Calculated properties

r2SCAN molecular dynamics predicts that a recoiling Ga atom in GaSb (space group F-43m, no. 216) (PKA bonded to 4 Sb, 144-atom supercell, T = 0 K, recoil about 3° off [-1-1-1] and 68° from the direction to a bonded neighbor, impact parameter 2.3 Å with the Sb atom 4.5 Å ahead, single trajectory at a PKA energy of 6.31 eV) has an excess potential energy over the defect-free crystal at t = 650.3 fs of 4.66 eV.
DD-r2SCAN predicts that a substitutional platinum dopant paired with a substitutional arsenic dopant in c-Si (N↑ − N↓ equivalent to 1 μB at q = 0 and 2 μB at q = -1) (remark: the spin is unsure; such values missed their lab check) has a 0 K emission peak width (FWHM) for capture of a VBM hole by the -1 charge state of 0.12 eV.
r2SCAN predicts that an O atom (bonded to 2 In and 1 Ga; 2.58 Å from the defect) at an O vacancy (charge 0; the missing O was bonded to 3 Ga; nearest metals Ga at 1.5 Å, Ga at 1.8 Å, Ga at 2.4 Å, Ga at 2.9 Å and In at 3.6 Å) in amorphous indium-gallium oxide (1:5 In:Ga) (remark: not checked against measurements; a learned potential made the glass; with the core hole its sign may differ) has an initial-state ΔBE(O 1s) vs. the O mean in the defect-free film of -0.13 eV and an O 1s binding energy shift in the initial-state approximation, relative to the same atom without the defect of 0.40 eV.
r2SCAN on HSE06 geometries gives a substitutional vanadium dopant in cubic diamond (C) (charge 0, spin 1/2, about D2d symmetry, nucleus: C with 4 C at 1.53 to 1.55 Å, 3.92 Å from the atom with the most spin, mean of 4 alike) (remark: in a test radical the isotropic part was over 25% off the all-electron value) a ¹³C isotropic hyperfine parameter a_iso of -1.22 MHz and a b(¹³C) (where A∥ = a + 2b) of 0.15 MHz.
r2SCAN gives ZnO (space group P63mc) with 1.39% Ta occupancy of the Zn sites (5.9×10²⁰ Ta atoms per cm³) (regular array of uncharged dopant atoms, r2SCAN-optimized cell of the undoped host, site point group 3m, spin-orbit effects omitted) (remark: not checked against measurements) a computed undoped band-gap energy Eg0 of 1.232 eV.
RPBE gives Mn diffusion along the Σ5(310)[001] STGB in fcc Cu (remark: the same calculation in r2SCAN missed its lab check) a relative stability of substitutional Mn (energy above the lowest-energy Mn state there) of 0.00 eV, a substitutional manganese–copper vacancy pair energy relative to the most stable manganese state there of 0.59 eV and a ΔE of the Mn interstitial or interstitialcy vs. the most stable Mn configuration there of 0.26 eV.
DD-PBE0 on HSE06 geometries gives W on Hf's site next to interstitial O in HfZrO4 (space group Pc) (polar orthorhombic phase, Hf and Zr in alternate (001) planes, charge +1, spin 1/2, about C1 symmetry, nucleus: O with 1 W at 1.91 Å, 1 O at 1.97 Å, 1 Hf at 2.18 Å and 1 Zr at 2.46 Å, part of the defect, 1.97 Å from the atom with the most spin) (remark: this charge is never the stable one; the sign means little, as η is near 1) a ¹⁷O nuclear quadrupole coupling e²Qq/h of 4.25 MHz.
HSE06 gives Ho-doped monoclinic ZrO2 (P21/c) with Ho on 18.8% of cation sites and charge-compensating vacancies on 4.69% of O sites (stress-free, Zr26Ho6O61 SQS supercell, one configuration) a one third of the trace of the static dielectric tensor at fixed strain of 18.5, a lowest principal static dielectric constant at constant strain of 16.5, an intermediate principal clamped static permittivity ε^S of 19.0 and a largest principal static relative permittivity ε^S of 20.1.
r2SCAN gives a Ga atom (with a share of the trapped electrons; neighbours O at 1.87, 1.90 and 1.96 Å; nearest metal Zn at 2.71 Å; 2.79 Å from the defect) at interstitial H (charge -1; as a hydroxyl; nearest metals Zn at 2.3 Å, Ga at 2.4 Å, Ga at 2.5 Å, Ga at 2.7 Å and Ga at 2.8 Å) in amorphous gallium-zinc oxide (2:1 Ga:Zn) (remark: a learned potential made the glass; metals trap two of the electrons; includes a lasting rearrangement of the glass) a s-electron gain inside the atomic sphere vs. the same atom with no defect of 0.13.
rev-vdW-DF2 predicts that solid Fe(C7H6N)(C5H5) (C7H6N has SMILES N#CC[c-]1cccc1) (molecular crystal, space group P21/c, 4 formula units per primitive cell) (remark: this method missed its lab check on differences between like compounds; probably too high, as the crystal has no thermal expansion or disorder) has a Δ_subS at 298 K and 1 bar of 209 J/(mol K).
r2SCAN+rVV10 predicts that Gd substituting for Ga at the 180° domain wall on (21-30) in wurtzite GaN (IDB* with kinks 2.5 u.c. apart, migration step = shift of the existing kinks, q = 0, A_wall = 87 Å² per defect) (remark: not checked against measurements) has a ΔE‡ of the domain-wall step through the defect, easier direction of 0.837 eV, an energy barrier for the DW to step through the point defect, hard direction of motion of 0.854 eV, a highest overall energy barrier for domain-wall motion past the defect in the easier direction of 1.279 eV, an overall migration barrier of the domain wall past the defect in the harder direction of 1.376 eV and a pristine-wall migration barrier for the same area of wall of 1.138 eV.
PBEsol on rescaled r2SCAN geometries gives a free-standing 2.29 nm thick (110) film of PtAl2 (space group Fm-3m, no. 225) (11-layer slab at 300 K, current in the [001] direction) (remark: not checked against measurements) a ballistic electrical conductance per unit transverse length of 20.5 G₀/nm, a ballistic conductance per unit area of 0.691 ×10¹⁵ S/m², a ballistic conductance per unit area normalised by its bulk value of 0.749 and a σ/σ_bulk (same constant τ) of 0.531.
r2SCAN gives cleavage through a sheet of interstitial H in the (0001) plane of SiC (space group P63mc, no. 186) (4H polytype, 6.1 H per nm² or 1 per 2 primitive cells of the plane, neutral cell, cut between atomic planes 1.89 Å apart, with Si outermost on one side and C on the other, with H in the crystal before cleaving) a QTAIM atomic charge q(H) of -0.07 e, a shortest H-C interatomic distance of 1.102 Å and a length increase ΔL perpendicular to the sheet of 0.38 Å.
r2SCAN+rVV10 gives a short-circuited capacitor of wurtzite Al0.67Sc0.33N (0001) between a Pt(111) bottom electrode and an Au(111) top electrode (8 cation planes thick, ordered alloy with zigzag chains of the rarer cation, fcc Pt and fcc Au strained to fit the film, abrupt single-domain model, polarized away from the top interface, planes counted from the interface that the polarization points away from) (remark: not checked against measurements) an out-of-plane polar cation–anion displacement in cation layer 7 of 0.50 Å and an out-of-plane polar cation–anion displacement in cation layer 8 of 0.55 Å.
RPBE//rev-vdW-DF2 predicts that the reaction Ni(iPr-amd)2* → Ni(iPr-amd)* + iPr-amd* on Ni/Si-terminated NiSi(111) precovered with 1.3 N(CH3)2 per nm² (1.54 nm² cell, iPr-amd: N,N'-diisopropylacetamidinate) (remark: the layer rearranges into a higher form than its reference, and a lower one may exist; the surface itself rearranges; DFT didn't follow the whole path; the reactant is unbound in this method, so this means little) has a forward barrier Ea,fwd, referenced to the adsorbed reactant of 0.56 eV.
r2SCAN + T-matrix and Boltzmann transport gives substitutional lead on the zinc site in zincite (ZnO) (uncharged defects, mean over crystal directions) (remark: this method missed its lab check) a κL at 300 K with 1 × 10¹⁷ defects/cm³ of 47.9 W/mK, a κL at 300 K with 1 × 10¹⁸ defects/cm³ of 46.7 W/mK, a κ_lat(300 K) at a defect concentration of 1×10¹⁹ cm⁻³ of 40.5 W/mK, a lattice contribution to the thermal conductivity at 300 K with 1 × 10²⁰ defects per cm³ of 25.1 W/mK and a lattice thermal conductivity κL (300 K, 1e21 defects/cm³) of 8.82 W/mK.
G0W0@ωB97X-D3(BJ)//ωB97X-D3(BJ) predicts that gaseous NHF (name: fluorohydridonitrogen) (remark: not checked against measurements) has a negative of the energy of occupied level 1 relative to vacuum, counted from the highest, degenerate levels grouped of 12.2 eV, a negative of the energy of occupied level 2 relative to vacuum, counted from the highest, degenerate levels grouped of 12.7 eV, a negative of the energy of occupied level 3 relative to vacuum, counted from the highest, degenerate levels grouped of 13.3 eV, a negative of the energy of occupied level 4 relative to vacuum, counted from the highest, degenerate levels grouped of 16.6 eV, a negative of the energy of occupied level 5 relative to vacuum, counted from the highest, degenerate levels grouped of 17.1 eV and a negative of the energy of occupied level 6 relative to vacuum, counted from the highest, degenerate levels grouped of 17.5 eV.
r2SCAN gives a silver vacancy paired with a substitutional aluminum dopant in face-centered cubic Ag (at the global minimum of its migration energy profile) (remark: a rival form or path lies close; the same calculation in PBEsol missed its lab check) a lowest eigenvalue of the elastic dipole tensor (positive for lattice expansion) of -5.8 eV, a middle principal value of the elastic dipole tensor Pij (positive = expands the crystal) of -4.9 eV and a highest principal component of the elastic dipole tensor, P_max (positive for expansion of the host) of -4.9 eV.
DD-r2SCAN predicts that a missing oxygen atom in wurtzite BeO (N↑ − N↓ equivalent to 1 μB at q = -1 and 0 μB at q = -2) (remark: one charge is never the lowest (negative U)) has an offset ΔQ of the potential energy curve minima for charge states -1 and -2 of 3.48 amu^½ Å and a largest atomic displacement between the -1 and -2 charge states of 0.58 Å.
transition-state theory on RPBE with PBEsol's prefactor gives an isolated Co adatom on Co-doped Ta(110) (25% substitution in the first layer) (remark: not checked against measurements; it's partly embedded in the top layer; functionals disagree on its spin; the slab's magnetism may be an artefact; the added element's arrangement is assumed; the prefactor is assumed, and may be tenfold off; only a scale, as the barrier is under 3 kT) a single-path rate of place exchange between adatom and surface atom at 25 °C of 2.3e+12 s⁻¹, a single-path rate of place exchange between adatom and surface atom at 100 °C of 2.7e+12 s⁻¹, a single-path rate of place exchange between adatom and surface atom at 250 °C of 3.3e+12 s⁻¹ and a single-path rate of place exchange between adatom and surface atom at 400 °C of 3.7e+12 s⁻¹.
rev-vdW-DF2 gives the reaction MoO2Br2* → MoOBr2* + O* on Si-terminated tetragonal MoSi2(112) precovered with 19.4 Mo per nm² (1.24 nm² cell) (remark: this method missed its lab check on clean surfaces' barriers; the surface itself rearranges; an adsorbed state may be short-lived; it may split as it lands; the barrier may be far too high, as the path may not begin at the reactant's lowest pose) a forward barrier Ea,fwd, referenced to the adsorbed reactant of 1.10 eV.
HISS predicts that a N3≡Ga• dangling bond near the SiO2/GaN polar-face interfaces (0.7 Å into the GaN from interface 1, the Ga face, (0001), of GaN against SiO2, total charge 0, reaction: among the atoms of Ga-H + HF, a step that breaks Ga-O and F-H and forms Ga-F and H-H) (remark: one path at one site in one model; the H2 is bound to the site; an end point may not be fully relaxed; not checked against measurements) has an initial-state energy relative to the isolated neutral passivated site and gas-phase HF of -0.06 eV.
PBEsol on r2SCAN geometries gives the model's 17 N atoms bonded to five Ti in the electrode in a stack of amorphous Ta2O5 between TiN(001) electrodes (remark: atoms' shifts narrowly missed their lab check; one small model of the interface) a mean initial-state N 1s binding energy shift relative to the electrode-interior average of -0.42 eV, a minimum initial-state N 1s core-level shift relative to the mean line inside the electrode of -0.56 eV and a N 1s ΔBE (initial state, max) vs. the electrode-interior average of -0.29 eV.
rev-vdW-DF2 predicts that CH2CH2C(O)CHCCCH* → CH2CH2CO* + CHCCCH* on Ir(100) (remark: not checked against measurements) has a reaction energy with each species adsorbed separately of -0.47 eV.
ωB97X-D3(BJ) predicts that the reactant complex of the gas-phase silylation Mo(N(CH3)2)4 + SiH2Cl2 → Mo(N(CH3)2)3(SiHCl2) + HN(CH3)2 (singlet state) has a length of the Mo–N bond that is cleaved in the reaction of 2.13 Å, a Mayer bond order of the Mo–N bond broken in the reaction of 0.53, a length of the H–Si bond that is cleaved in the reaction of 1.48 Å, a Mayer bond order of the H–Si bond broken in the reaction of 0.93, a d(Mo–Si) for the bond formed by the reaction of 3.20 Å and a Mo-Si MBO (bond formed on reaction) of 0.06.
r2SCAN ΔSCF on r2SCAN+rVV10 geometries gives a C atom (bonded to F, and to 2 Si and 2 Ti of the surface) of intact adsorbed CF on bare (001) surface of C54-TiSi2 (θ = 0.64 nm⁻²) (remark: its lab check passed, but had no case like this; the thin slab distorts; the surface is metastable, as it has a lower form; at best metastable, as a reacted form is lower) a C 1s core-level binding energy (CLBE, Fermi-level reference, aligned to one measured peak) of 284.73 eV.
r2SCAN predicts that an O atom (bonded to 2 In and 1 Ga at 1.79 to 2.17 Å) in amorphous In-Ga oxide (In:Ga = 1:1) (defect-free, quenched sample 6) (remark: such values missed their lab check; a learned potential made the glass) has a ¹⁷O C_Q of 5.34 MHz and an electric-field-gradient (EFG) asymmetry η of 0.40.
PBE0-D3(BJ) on a saddle from the learned potential OrbMol-v2 gives the gas-phase protolysis TiCpCl3 + N2H4 → Ti(NH2NH)CpCl2 + HCl (remark: not checked against measurements; DFT didn't confirm this saddle) a zero-point-exclusive TS energy relative to the reactants at infinite separation (S = 0 path, elementary step 2 of 2) of -16.2 kJ/mol.
r2SCAN on HSE06 geometries gives substitutional hafnium on the aluminum site paired with substitutional beryllium on the aluminum site in wurtzite AlN (space group P63mc, no. 186) (charge -1, spin 1/2, about C1 symmetry, nucleus: Al with 4 N at 1.87 to 1.90 Å, 5.41 Å from the atom with the most spin) (remark: the isotropic part lacks core polarization) an isotropic hyperfine parameter a for ²⁷Al of 22.9 MHz and an axial part b of the aluminum-27 hyperfine interaction (A∥ = A_iso + 2b) of 1.01 MHz.
PBEsol predicts that the band of the antisymmetric Mo-Cl stretch of Cl bonded to Al and Mo (mixed with the antisymmetric Al-Mo stretch of Mo bonded to four Al and four Cl; Al-Cl stretch of Cl bonded to Al and Mo; one mode per cell) at the reacting site after the step MoCl5 → MoCl4* + Cl* on bare aluminum (111) substrate (computational cell 1.1 nm² in area) (remark: not checked against measurements; the product may have lower forms) has an out-of-plane IR intensity per cell of 0.0 km/mol.
HSE06-D3(BJ)//r2SCAN+rVV10 with a ωB97M-V cluster correction predicts that the reaction C3H7* → H* + C3H6(g) (β-hydride elimination; the group's β H atom goes to the Ge atom that bore the alkyl) at the two atoms of one dimer (Ge-C3H7 and Ge-H) on 2×1-reconstructed Ge(001), otherwise H-terminated (slab model with a 2.56 nm² lateral cell) (remark: not checked against measurements) has a reaction barrier of 3.54 eV and a ΔE‡_rev (adsorbed products) of 2.36 eV.
optB88-vdW//rev-vdW-DF2 gives the reaction Rh(CH2CHCHCH2)(Cp)* → Rh(CH2CHCHCH2)* + (Cp)* on Rh(211) precovered with 7.9 O per nm² (slab area 1.78 × 10⁻¹⁴ cm² per cell) (remark: the same calculation in rev-vdW-DF2 missed its lab check on clean surfaces' barriers; the layer rearranges into a higher form than its reference, and a lower one may exist; the saddle is mainly another motion than the bond's breaking) a forward barrier Ea,fwd, referenced to the adsorbed reactant of 0.42 eV and an Ea,app (from the gas-phase reactant) of -1.61 eV.